Simulation summary

* CaMoO6Zr [P312]: DFT (PBEsol) (remark: doubtful) mh* (harmonic average over directions) 3.605 m_0
* In2LiMg2Sc3 [P-4m2]: MACE-MPA-0 (machine-learned potential) c44 54.97 GPa
* 24R-SZn [R3m]: DFT (PBE) mh* (harmonic average over directions) 0.394 m_0 [lab value: SZn (phase not stated): hole mass = 0.58 m_e (300 K, zincblende and wurtzite not distinguished)]
* Cd4SSe3 [R3m]: DFT (PBEsol) calculated E_gap 0.51 eV
* PbSi5Ge6 [C2]: GFN1-xTB (tight binding) electron band mass 0.25 m_0
* Hf2O9SnSr3 [P4/mmm], at 5 GPa: r2SCAN meta-GGA a-axis length 4.062 Å, unit cell dimension c 12.14 Å, calculated density 7.317 g/cc, ⟨dNN⟩ 2.190 Å, minimum distance from Sn to its nearest neighbors 2.005 Å, longest Sn–neighbour distance in the first coordination sphere 2.031 Å
* Mg2TiGeO6 [R3], -2% biaxial strain in the (0001) plane: DFT-LDA a-axis length 4.874 Å, unit cell dimension c 13.81 Å, calculated density 4.649 g/cc, ⟨dNN⟩ 1.871 Å, minimum distance from Mg to its nearest neighbors 1.988 Å, longest Mg–neighbour distance in the first coordination sphere 2.127 Å
* In3STe2 [P-3m1]: r2SCAN meta-GGA a-axis length 4.273 Å, unit cell dimension c 10.50 Å, calculated density 6.317 g/cc, ⟨dNN⟩ 2.961 Å
* SD-Li2NO2P, +2% (010) biaxial strain: revPBE+D3(BJ) average volume per atom 9.7 Å³ per atom
* Pb2SeTe [P4mm], -0.5% uniaxial strain along [001]: r2SCAN meta-GGA average volume per atom 32.6 Å³ per atom
* BiSbSe3, two-dimensional (2D) nanosheet, under an in-plane biaxial strain of +1.2%: r2SCAN meta-GGA (remark: doubtful) conduction band minimum below the vacuum level 5.13 eV
* Al6Ni5Rh [P4/mmm]: MACE-MPA-0 (machine-learned potential) (remark: without LO-TO splitting) maximum zone-center phonon frequency (no LO-TO splitting) 359 1/cm
* GeSSe [P3m1]: revTPSS (remark: doubtful: it includes the strain energy of another functional's geometry) formation energy from the elements -0.21 eV/atom
* AgAu6In2Pd [P3m1], at 2 GPa: DFT (PBE) calculated E_gap 0.00 eV
* FeNbO6Pb2 [P4/mmm], -1% (100) biaxial strain: DFT (PBE) electronic density of states near the Fermi level (within about 0.2 eV) 0.286 states/eV per atom, spin polarization near the Fermi level -44.33 %, maximum local spin moment 3.392 μ_B, E_strain 2.283 meV per atom, half-trace of the in-plane stress tensor (compression negative) -2.499 GPa [lab value: unstrained PbFe0.5Nb0.5O3 (alloy, rhombohedral perovskite, R3): ordered moment = 0.8 μB (polycrystal, for Fe, 77 K, neutron diffraction)]
* Y2Bi2Se3Te3 [Cm], -4.5% biaxial strain in the (100) plane: r2SCAN+D3(BJ) average volume per atom 29.5 Å³ per atom
* Hf2LaRbS6 [P4/mmm]: SCAN electron band mass 0.28 m_0
* LaTaO4 [Cmc21]: DFT (PBE) (remark: doubtful) electron band mass 2.07 m_0
* GaSc4N5 [R3m]: DFT (PBE) electron band mass 0.30 m_0
* BaHfO6SrZr [P2/m], at 8 GPa: DFT-LDA electron band mass 0.48 m_0
* SbScTe3, two-dimensional (2D) nanosheet: DFT (PBEsol) IP 5.23 eV
* HfO4W [P21/c]: PET-MAD-S 1.6 (machine-learned potential) Hill-averaged shear modulus GH 82.61 GPa, isotropic Young's modulus in the Voigt–Reuss–Hill (VRH) scheme 223.8 GPa, Poisson's ratio (Voigt–Reuss–Hill average) 0.355, isotropic aggregate VP 6.086 km/s, transverse sound velocity vt of the polycrystalline aggregate 2.888 km/s, elastic Debye temperature θD 423.6 K
* Ca2TiNbO6 [P4/mmm]: DFT (PBEsol) formation energy from the elements -3.06 eV/atom
* ClFeO3Sr2 [P4/nmm], spin polarisation off: r2SCAN meta-GGA (remark: doubtful) electronic density of states near the Fermi level (within about 0.4 eV) 0.596 states/eV per atom